Simulation summary

Q: What does PET-OMat-S (machine-learned potential) give for a neutral vacant tin site in MnCu4Sn [Cm, #8] (36-atom cell, from the pure elements)?
A: The ΔE_f is 1.59 eV.

Q: What does PET-OMat-S (machine-learned potential) give for a neutral vacant selenium site (next to 2 Cu, 1 Rh and 1 Se) in Cu2RhSe4 [P2/m, #10] (28-atom cell, from the pure elements)?
A: The ΔE_f is 1.95 eV.

Task: estimate the r²SCAN result for a neutral vacant germanium site (site 2 of 2) in YGe2TaO8 [I-4m2, #119] (36-atom cell, from the pure elements).
Answer: ΔE_f 10.40 eV

Task: estimate the r²SCAN result for the neutral lead self-interstitial in PbSnSSe [P2/m, #10] (32-atom cell, from the pure elements).
Answer: ΔE_f 2.30 eV

Q: What does AM05 give for the neutral oxygen self-interstitial in Ba3OS2 [P-3m1, #164] (24-atom cell, from the pure elements)?
A: The ΔE_f is -1.09 eV.

Q: What does MS-B86bl give for a neutral C interstitial in V2Pt3 [I4/mmm] (25-atom cell, Pt-rich) (remark: doubtful: it includes the strain energy of another functional's geometry)?
A: The ΔE_f is 1.02 eV.

Task: estimate the PBEsol+D3 result for a neutral vacant selenium site (site 2 of 4) in MgZn2Se2Te [P3m1, #156] (48-atom cell, from the pure elements) (remark: doubtful: it includes the strain energy of another functional's geometry).
Answer: ΔE_f 4.34 eV

Q: What does r²SCAN give for a neutral O vacancy (site 1 of 4) in Sc3GaO6 [Cmc21] (40-atom cell, from the pure elements)?
A: The ΔE_f is 4.91 eV.